| Formula | Case | Theory | Remark | Result |
|---|---|---|---|---|
| Cu segregated at the Σ3 (112)[1-10] symmetric tilt grain boundary in fcc Ir | substituted for Ir where the boundary is most open, one solute atom per 0.72 nm² of grain boundary | r²SCAN | this method missed its lab check | segregation energy from a substitutional site in bulk Ir (negative if bound) -0.09 eV |
| Al solute at the Ir(111)∥bcc-Ta(110) CSL interface | Γ = 1/0.77 atoms/nm², 6:5 interface supercell, twisted by 19.5°, Ta lattice strained 0.8% and -1.3% | r²SCAN | not checked against measurements; an idealized interface, with no sites tried inside the Ta | segregation energy from a substitutional site in bulk Ir (negative if bound) (most stable site) -0.04 eV |
| Cl at the Ir(111)/TiN(001) coincidence interface | 1 solute per 1.02 nm², 16:11 surface unit cell match, twist angle 4.3°, TiN strain 3.6% and 0.3% | RPBE | not checked against measurements; an idealized interface, with no sites tried inside the TiN | segregation energy from a substitutional site in bulk Ir (negative if bound) (most stable site) -2.23 eV |
| Ti segregant at the O-terminated Ir(111)/SiO2(0001) coincidence interface (SiO2 as α-quartz) | 1 solute per 0.83 nm², 13:4 surface unit cell match, twist angle 13.9°, SiO2 strain -0.4% and -0.4% | GGA-PBEsol | not checked against measurements; an idealized interface, with no sites tried inside the SiO2; the partner has distorted | segregation energy from a substitutional site in bulk Ir (negative if bound) (most stable site) -2.51 eV |
| P at the Ir(111)/β-Si3N4(0001) coincidence interface | solute at an Ir site, 0.3 Å from the interface plane, 1.60 nm² of interface per solute atom, matching 25:3 surface unit cells, rotated 30°, Si3N4 at 3.2% and 3.2% strain | r²SCAN | not checked against measurements; an idealized interface, with no sites tried inside the Si3N4 | segregation energy from a substitutional site in bulk Ir (negative if bound) -2.14 eV |
| P at the Ir(111)/3C-SiC(111) coincidence interface with Si-terminated SiC | 1 solute per 0.77 nm², 4:3 surface unit cell match, twist angle 30°, SiC strain 1.9% and 1.9% | RPBE | not checked against measurements; an idealized interface, with no sites tried inside the SiC | segregation energy from a substitutional site in bulk Ir (negative if bound) (most stable site) -1.28 eV |
| O at the Ir(111)/α-Al2O3(0001) coincidence interface with Al-terminated α-Al2O3 | 1 solute per 0.77 nm², 3:1 surface unit cell match, twist angle 30°, Al2O3 strain -1.1% and -1.1% | GGA-PBEsol | not checked against measurements; an idealized interface, with no sites tried inside the Al2O3; the cell's two interfaces act on each other across the thin layer | segregation energy from a substitutional site in bulk Ir (negative if bound) (most stable site) -1.86 eV |
| thorium segregated at the Ir(111)∥Ti(0001) coincidence interface | Γ = 1/1.02 atoms/nm², 16:13 interface supercell, twisted by 13.9°, Ti lattice strained 2.7% and 2.7% | r²SCAN | not checked against measurements; an idealized interface, with no sites tried inside the Ti; the interface's composition is only metastable; a lower structure may exist | segregation energy from a substitutional site in bulk Ir (negative if bound) (most stable site) -0.90 eV |
| O at the Ir(111)/TaN(0001) coincidence interface with N-terminated WC-type TaN | most stable interstitial site, one solute atom per 1.02 nm², matched at 16:13 surface cells, rotated by 13.9°, TaN strained by 2.7% and 2.7% | r²SCAN | not checked against measurements; an idealized interface, with no sites tried inside the TaN | segregation energy from a substitutional site in bulk Ir (negative if bound) -2.21 eV |
| Cl at the coherent interface of Ir(111) with Ru(0001) | substituting for Ir 0.4 Å from the interface plane, one solute atom per 0.77 nm², matched at 1:1 surface cells, rotated by 0°, Ru strained by 0.5% and 0.5% | r²SCAN | not checked against measurements; an idealized interface, with no sites tried inside the Ru | segregation energy from a substitutional site in bulk Ir (negative if bound) -0.70 eV |